DFT results

| crystal | space group | system | method | result |
|---|---|---|---|---|
| K4H3F | I4/mmm, No. 139 | at 6 GPa | HSE06 | calculated band gap Eg 4.8 eV |
| beta-HgI2 | - | at 2 GPa | r2SCAN+D3(BJ) | lowest ω_opt(Γ) (< 0 if imaginary) 13.59 cm^-1 |
| rubidium sodium bromide (RbNaBr2) | R-3m, No. 166 | - | PBEsol | Debye temperature from elastic wave velocities 164.1 K |
| IrCu2 intermetallic | P-3m1, No. 164 | - | BEEF-vdW | atomic volume 13 A^3/atom |
| HfZr3Pt2 intermetallic | P4mm, No. 99 | - | mBEEF | ΔEf -0.8 eV/atom |
| indium aluminum antimonide (InAlSb2) | P3m1, No. 156 | - | PBEsol | atomic volume 32 A^3/atom |
| Mg3SSeTe | Cm, No. 8 | - | LDA | calculated band gap Eg 1.8 eV |
| Pt2ZrTiS4Se4 | C2/m, No. 12 | - | r2SCAN+D3(BJ) | mean bond length between the Pt site and its 6 nearest neighbours 2.458 angstrom |